DFT results

Q: What does r2SCAN meta-GGA give for Sr3Ir4Si4 (space group I-43m)?
A: The interband ε2 (3 eV) is 7.3 and the interband ε2 (5 eV) is 9.3.

Q: What does r²SCAN+rVV10 give for monoclinic K2La2PaSe6 (space group C2/m, monoclinic)?
A: The site moments (Pa) is 0.96 μB.

Task: estimate the r2SCAN meta-GGA result for orthorhombic La5In2Ge2 (space group Cmce, orthorhombic).
Answer: nearest neighbours (Ge–Ge) 2.79 Å, nearest neighbours (La–Ge) 3.14 Å and nearest neighbours (La–In) 3.30 Å

Task: estimate the r2SCAN meta-GGA result for tetragonal La2Cu7Al (space group P-4m2, tetragonal).
Answer: volume 17.4 Å³/atom

Q: What does HSE06 hybrid DFT give for orthorhombic SrTa2N4 (space group Cmcm, orthorhombic)?
A: The calculated band gap is 1.15 eV.

Q: What does r2SCAN meta-GGA give for trigonal Sc3Pd4Al2 (space group P-3m1, trigonal)?
A: The bulk modulus is 118 GPa.

Task: estimate the r2SCAN meta-GGA result for rhombohedral Ca2CdNpO6 (space group R3, rhombohedral).
Answer: formation energy -2.86 eV/atom

Task: estimate the r²SCAN+U+rVV10 result for monoclinic Cu2Mg2(PO4)2(OH)2·5H2O (space group C2/c, monoclinic).
Answer: electrons per atom (filled shells, Cu 3d) 9.2, band centre from the valence band top (filled shells, Cu 3d) -2.98 eV, electrons per atom (filled shells, H 1s) 0.3, band centre from the valence band top (filled shells, H 1s) -6.69 eV, electrons per atom (filled shells, P 3p) 1.1 and band centre from the valence band top (filled shells, P 3p) -4.93 eV

Q: What does r2SCAN meta-GGA give for rhombohedral V3Fe2Ga2 (space group R-3m, rhombohedral)?
A: The electrons per atom (filled shells, Ga 4p) is 2.7 and the band centre from the Fermi level (filled shells, Ga 4p) is -3.64 eV.

Q: What does r2SCAN meta-GGA give for triclinic AgPdF6 (space group P-1, triclinic)?
A: The site moments (Pd) is 0.05 μB.

Task: estimate the r2SCAN meta-GGA result for K5MnH8 (space group Cmmm).
Answer: nearest neighbours (Mn–H) 1.67 Å and nearest neighbours (K–H) 2.65 Å

Q: What does r²SCAN shifted to the HSE06 gap give for orthorhombic Cs2PO3F (space group Pnma, orthorhombic)?
A: The onset of direct absorption at 1 per μm is 7.59 eV, the calculated onset above band gap is 1.32 eV, the onset of direct absorption at 10 per μm is 8.33 eV, the direct absorption at 589 nm is 0.00 per μm and the efficiency of an ideal solar cell 0.5 μm thick by direct absorption is 0.0 %.

Q: What does r2SCAN meta-GGA give for tetragonal MnPd7Sb2Te2 (space group I4/mmm, tetragonal)?
A: The states at the Fermi level is 0.38 per eV per atom.

Task: estimate the r2SCAN meta-GGA result for monoclinic Y2FeSn2 (space group C2/m, monoclinic).
Answer: electrons per atom (filled shells, Sn 5p) 3.1 and band centre from the Fermi level (filled shells, Sn 5p) -2.63 eV

Q: What does r²SCAN+rVV10 give for monoclinic C14H11KO4 (space group C2/c, monoclinic)?
A: The bulk over shear modulus is 2.30, the longitudinal sound speed is 3.82 km/s, the transverse sound speed is 2.00 km/s, the mean sound speed is 2.24 km/s, the Debye temperature is 311 K and the minimum lattice thermal conductivity is 0.95 W/(m K).

Task: estimate the r2SCAN meta-GGA result for orthorhombic PtSn2 (space group Pnnm, orthorhombic).
Answer: states at Fermi level with spin-orbit coupling 0.52 per eV per atom

Q: What does r2SCAN meta-GGA give for tetragonal Ce2CoIn8 (space group P4/mmm, tetragonal)?
A: The density is 7.87 g/cm³.

Q: What does r²SCAN+rVV10 give for monoclinic Al2SeSCl2 (space group Cm, monoclinic)?
A: The electron effective mass is 0.49 m_e.

Task: estimate the r2SCAN meta-GGA result for RhIrGe2 (space group Pmn21).
Answer: unscreened plasma energy of free electrons 4.70 eV, least unscreened plasma energy over polarisations 3.02 eV, lowest plasmon 20.92 eV, sunlight absorbed by an opaque piece 51 %, daylight through a 10 nm film 26 % and width of hyperbolic range 0.26 eV

Q: What does r2SCAN meta-GGA give for monoclinic Mg3Pd7 (space group C2/m, monoclinic)?
A: The mean Bader basin volume (Mg) is 5.4 Å³ and the mean Bader basin volume (Pd) is 19.5 Å³.

Task: estimate the r2SCAN meta-GGA result for orthorhombic MoNiGe (space group Pnma, orthorhombic).
Answer: unscreened plasma energy of free electrons 2.02 eV, least unscreened plasma energy over polarisations 1.59 eV, lowest plasmon 21.41 eV, sunlight absorbed by an opaque piece 44 %, daylight through a 10 nm film 20 % and width of hyperbolic range 0.00 eV

Task: estimate the r²SCAN + spin-orbit coupling result for monoclinic Ba2(CN2)BrCl (space group Cm, monoclinic).
Answer: valence spin splitting 5 meV and conduction spin splitting 0.00 meV

Q: What does r²SCAN+rVV10 give for triclinic Sc2Te5O13 (space group P-1, triclinic)?
A: The formation energy is -1.85 eV/atom.

Task: estimate the r²SCAN+rVV10 result for tetragonal Ac2HgO2 (space group I4/mmm, tetragonal).
Answer: interband ε2 (0.5 eV) 32, interband ε2 (0.75 eV) 15, interband ε2 (1 eV) 5.9, interband ε2 (1.25 eV) 2.6, interband ε2 (1.5 eV) 1.5 and interband ε2 (2 eV) 0.73